[r2SCAN+rVV10] Pca2_1 ZrO2 (001) slab in vacuum (6 cation layers), 1×2 slab, polar direction c, coverage of 2 OH⁻ (positive face) and 2 H⁺ (negative face) per 53 Å² cell, 1 substitutional Ge per cell on the Zr sublattice in the negative face's first cation plane (remark: not checked against measurements): average effective coordination number of Ge = 4.0, mean distance from Ge to its bonded neighbours = 1.766 Å, ⟨q_Bader⟩ of Ge = 2.43 e, mean change in the vectors of bonds distant from the dopant sites = 0.01 Å
[r2SCAN+rVV10//rev-vdW-DF2] the reaction SiI2OCH3* → SiIOCH3* + I* on Si-terminated NbSi2(10-12) (remark: the same calculation in rev-vdW-DF2 missed its lab check): activation barrier relative to the adsorbed reactant = 0.10 eV
[r2SCAN] body-centred cubic Mo(110) / melt-quenched W2C / body-centred cubic Mo(110) structure with a W2C thickness near 10 Å, lowest-energy structure of 3 small-cell samples, stack written from bottom to top, close-packed directions parallel (remark: this method missed its lab check; a learned potential made the glass; the film has reacted with the leads): lowest unrelaxed work of separation among the cuts = 5.83 J/m2, relaxed work of separation at the weakest unrelaxed cut = 4.77 J/m2, rigid W_sep between the lower Mo and the W2C = 6.76 J/m2, unrelaxed work of separation of the W2C/upper Mo interface = 6.66 J/m2
[PBEsol ΔSCF on r2SCAN+rVV10 geometries] hydroxylated α-Al2O3(0001) (15.3 bridging OH/nm²), Al atom (in C4H10Al; bonded to 2 C, and to 2 O of the surface) of the adsorbed product of the step O-H* + AlEt3 → O-AlEt2* + C2H6, 0.73 nm⁻² coverage (remark: its lab check passed, but had no case like this; its calibration, in a metal, may not carry over; the product may have lower forms): Al 2p3/2 XPS peak position on a binding-energy scale zeroed at the adsorbate-free surface's vacuum level and calibrated with one measured line = 76.94 eV
[r2SCAN] wurtzite GaN with Zn on 18.8% of the cation sites and compensating vacancies on 6.25% of the N sites, unstressed, disorder represented by a single Ga39Zn9N45 quasirandom cell (remark: not checked against measurements): a = 3.218 Å, lattice parameter c = 5.228 Å
[ωB97M-V//r2SCAN+rVV10] fluorinated wurtzite ZnO(10-10), with 11.9 F per nm², reaction ZnCl2* → Zn vacancy + ZnCl2(g) at a top Zn atom (originally bonded to 4 F and 1 O), 1.34 nm² cell (remark: not checked against measurements; a state may be metastable; the surface is metastable, as it has a lower form): ΔE_des of the etch product = 2.34 eV
[ωB97M-V//ωB97X-D3(BJ)] gaseous TaF5(OH2), name: aquapentafluorotantalum: F(2p) character of the hole left by vertical ionisation = 91 %, O(2p) character of the hole left by vertical ionisation = 9 %, root-mean-square (RMS) radius of the orbital from which the electron is removed in vertical ionization = 1.9 Å
[r2SCAN+rVV10//rev-vdW-DF2] cleavage of SiCl3CH3* into CH3* and SiCl3* on MnP-type RhSi(011) terminated by Si (axis convention b < a < c) (remark: not checked against measurements): reaction energy E_rxn, non-interacting separate adsorbates = -1.00 eV
[rev-vdW-DF2//r2SCAN+rVV10] CF2 adsorbed on Cl-terminated Si(111), with one Cl on each top Si atom, associative (non-dissociative) adsorption at 0.87 nm⁻² (remark: not checked against measurements; at best metastable, as a reacted form is lower in r2SCAN+rVV10): Ead (negative values indicate attraction to the surface) = -0.11 eV
[a collision-limit estimate on r2SCAN-D4//PBE0-D3(BJ)] gas-phase reaction ZnF(OH) → Zn(OH) + F (remark: not checked against measurements): log10 of the upper-bound first-order rate constant (s⁻¹) in the high-pressure limit at 200 °C = -38.9, log10 of the upper-bound first-order rate constant (s⁻¹) in the high-pressure limit at 300 °C = -29.2, log10 of the upper-bound first-order rate constant (s⁻¹) in the high-pressure limit at 400 °C = -22.3
[RPBE ΔSCF on r2SCAN+rVV10 geometries] bare Co(0001), surface Co atom (bonded to 9 Co, and to C of the adsorbate; 0.1 Å above the adsorbate-free surface's top heavy atom; one of 2 alike) beside intact adsorbed aniline, coverage 1.19 per nm² (remark: its lab check passed, but had no case like this; its calibration, in a metal, may not carry over; about the mean of a spin-split line): Co 2p3/2 binding energy (referenced to the Fermi level, calibrated to one measured line) = 778.17 eV
[HSE06 (partly with r2SCAN force constants) + T-matrix] C (Fd-3m), Mg on C's site, charge +1, 3 unpaired electrons (remark: not checked against measurements; leaves out scattering by the defect's spin or reorientation; from a small supercell, whose images affect the defect strongly): ν_res for phonon scattering = 6.4 THz
[r2SCAN+rVV10] initially bare amorphous InGaZnO4, after adsorbing 6.9 H per nm², removal of one surface atom as H2O(g), 1.16 nm² cell (remark: not checked against measurements; a rebuilt layer, which a real surface needn't reach; an upper bound; one patch of a glass that a learned potential made): E_rem, lowest value among the sites found, any ligands sourced from the surface = 0.96 eV
[LDA] AlN with 16.7% cation-site In doping in the layered-hexagonal (h-BN-type) phase, layers held planar, in-plane lattice fixed to that of wurtzite (0001) at +1% biaxial strain, one Al40In8N48 special quasirandom structure (remark: not checked against measurements): a = 3.185 Å, lattice parameter c = 4.538 Å
[ωB97X-D3(BJ)] abstraction reaction In(CH3)3 + Cl → In(CH2)(CH3)2 + HCl in the gas phase: length of the first reactant's carbon–hydrogen bond undergoing reaction = 1.10 Å, C-H Mayer BO (reacting bond, reactant 1) = 0.95, In partial charge in the first reactant (Hirshfeld scheme) = 0.60 e, net atomic charge on the first reactant's reaction-site C from Hirshfeld population analysis = -0.31 e
[optB88-vdW//rev-vdW-DF2] CH4(ads) → CH3(ads) + H(ads) on CoAl(110) with mixed Al/Co termination (remark: not checked against measurements): reaction energy E_rxn, non-interacting separate adsorbates = -0.29 eV
[r2SCAN+rVV10] amorphous Si36O75H6 cell representing SiO2 with one OH per six silicon atoms, reaction Si-OH + HCl → Si-Cl + H2O of one molecule with one Si-OH bond, at one 1.62 Å bond picked for a low transition state, with the attacked Si bonded to 4 O, and the leaving O to 1 H and 1 Si at an angle of 118° to the bond, before the molecule comes (remark: the glass is a bond-switching model): attacked-Si Bader charge = 3.25 e, Bader charge on the leaving O atom = -1.46 e
[r2SCAN] polar orthorhombic (Pca21) ZrO2 with Sr on 3.12% of the cation sites and compensating vacancies on 1.56% of the O sites, (001) film at +2% biaxial strain, one quasi-random Zr31SrO63 cell, single domain, axis 1 the long one and 3 along the polarization as counted from fluorite (remark: not checked against measurements): piezoelectric coefficient e33 = -2.08 C/m², piezoelectric coefficient e31 = -3.36 C/m², piezoelectric coefficient e32 = -2.39 C/m², piezoelectric coefficient e15 = -0.66 C/m², piezoelectric coefficient e24 = 0.45 C/m²
[r2SCAN] amorphous InGaZnO_x (In/Ga/Zn molar ratio 2/1/2), O atom (bonded to 3 In and 1 Zn; 3.52 Å from the defect) at an O vacancy (charge 0; the missing O was bonded to 1 In, 1 Ga and 1 Zn; nearest metals Zn at 1.7 Å, In at 1.8 Å, Ga at 2.4 Å, Zn at 2.9 Å and In at 3.2 Å) (remark: not checked against measurements; a learned potential made the glass; with the core hole its sign may differ): initial-state O 1s binding energy relative to the average for oxygen in the defect-free film = -0.35 eV, defect-induced initial-state shift in the O 1s binding energy of the same atom = -0.06 eV
[r2SCAN+rVV10] (W, N)-codoped TiO2 in the α-PbO2 structure (1 W_Ti + 2 N_O in 8 f.u.), most stable of the configurations tested, unstressed, C2 space group (remark: not checked against measurements; the α-PbO2-type cell's phonons weren't tested): average distance from Ti to its bonded neighbors = 1.950 Å, Ti effective coordination number = 5.5, average distance from W to its bonded neighbors = 1.911 Å, W effective coordination number = 5
[ωB97M(2)//PBE0-D3(BJ)] gas-phase reaction Zr(OSiMe3)4 → Zr(OSiMe3)3 + OSiMe3 (remark: not checked against measurements): enthalpy of bond dissociation at 298 K = 566.6 kJ/mol
[r2SCAN+rVV10] Si dangling bond back-bonded to two Si and one O near the SiO2/Si(001) interface, 1.2 Å into the Si from interface 1, total charge 0, reaction: Si• + HCl → Si-Cl + H (remark: one path at one site in one model; the released atom ends up bonded, not free; an end point may not be fully relaxed; the path dips below its end; not checked against measurements): ΔEFS vs. DB⁰ + HCl(g) = -0.89 eV
[a collision-limit estimate on r2SCAN-D4//PBE0-D3(BJ) with Lindemann falloff] gas-phase reaction dmbd → CH3C(CH2)C(CH2)CH2 + H, dmbd: 2,3-dimethylbutadiene (remark: not checked against measurements): common logarithm of an upper bound to k in s⁻¹ at 300 °C, N2 bath gas at 100 Pa = -14.9
[r2SCAN] NiSi (Pnma, #62), free-standing 0.84 nm thick (001) film, 12-atomic-layer slab, Si-terminated on both sides, unrelaxed spacing of 0.59 Å to the subsurface Ni layer, ordered N adlayer (5.9 atoms/nm²) on the top surface, T = 300 K, transport along [010], projected onto atomic spheres: relative contribution of atomic layer 12 from the top (silicon) to the ballistic conductance = 4.4 %
[r2SCAN] Ag (Fm-3m, #225), tensile loading in the [110] direction, uniaxial stress state: dilatation at 1% applied strain in tension = 0.2 %, dilatation at 2.5% applied strain in tension = 0.6 %, dilatation at 5% applied strain in tension = 1.0 %, dilatation at 6.2% applied strain in tension = 1.2 %, dilatation at 6.9% applied strain in tension = 1.3 %, dilatation at 7.5% applied strain in tension = 1.4 %
[r2SCAN+rVV10] monoclinic (P21/c) Hf0.5Zr0.5O2 with Ho on 6.25% of the cation sites and compensating vacancies on 1.56% of the O sites, stress-free, one quasi-random Hf15Zr15Ho2O63 cell: mean Bader net atomic charge on holmium = 2.20 e, mean Bader net atomic charge on hafnium = 2.72 e, mean Bader net atomic charge on zirconium = 2.68 e, mean Bader net atomic charge on oxygen = -1.35 e
[HSE06 on r2SCAN+rVV10 geometries] La-substituted wurtzite Al0.75Sc0.25N (8.33% cation-site substitution), (0001) film, -1% biaxial strain, Al32Sc12La4N48 SQS cell, homogeneous polarization switching via the h-BN-like structure (remark: not checked against measurements): barrier height for polarization switching = 402.9 meV per formula unit
[transition-state theory on r2SCAN+rVV10] CH2-bridged OSG (SiCOH) with CH2 at 25% of the bridging sites (modeled as Si32C16O48H32), one HCl molecule, diffusion bottleneck in a single cell, its center 2.03 Å from the closest atom of the guest-free glass, closest contact d(H–O) = 1.89 Å (remark: not checked against measurements; the glass is a bond-switching model; may hold only below about 10^4 Pa; what the saddle joins is unconfirmed; the barrier is only a lower bound for its path; uncertain by an order of magnitude or more; a real film may be far more permeable): log10 of that cell's dilute-gas permeability in mol/(m s Pa) at 25 °C = -19.7
[r2SCAN] interstitial N in an amorphous SiO2 stack with W(110) electrodes on both sides and 1.8 extra O per nm², separation of 1.3 Å from the electrode's top atomic plane facing interface 1, areal concentration 8.8×10¹³ cm⁻² (remark: one site in one model): number of electrons transferred from the defect to the electrode (Bader) = -0.53, shortest bond distance from the N atom, to a neighboring Si = 1.75 Å, nitrogen Bader charge = -1.75 e
[HSE06 on r2SCAN geometries] In2O3 with an amorphous structure, O atom (bonded to 3 In; 3.75 Å from the defect) at interstitial H (charge -1; as H on metal; nearest metals In at 1.8 Å, In at 2.3 Å, In at 2.5 Å, In at 2.5 Å and In at 3.2 Å) (remark: such values missed their lab check; a learned potential made the glass; usually not the lowest form at this charge): oxygen-17 quadrupolar coupling C_Q = 4.55 MHz
[r2SCAN] amorphous In_1Ga_1Zn_2O_x (remark: a learned potential made the glass): mean q_Bader(In) = 1.93 e, mean q_Bader(Ga) = 1.93 e, mean q_Bader(Zn) = 1.31 e, mean q_Bader(O) = -1.30 e
[rev-vdW-DF2] cyclo[CH2CH2CH2CH2CH] adsorbed on Ir(111): minimum bond length from adsorbed-species carbon to surface iridium = 2.16 Å, max. C-C bond length (adsorbate) = 1.54 Å